{"compound": "orthorhombic Ag₂GeSTe₂(100) surface", "space_group": "Cmc2₁", "system": "13.0 Å film", "method": "LDA", "E_vac − E_CBM [eV]": 4.70}
{"compound": "tetragonal Ta₅NbIn₂", "space_group": "I4/mmm", "method": "HSE06", "volume [Å^3/atom]": 18.7}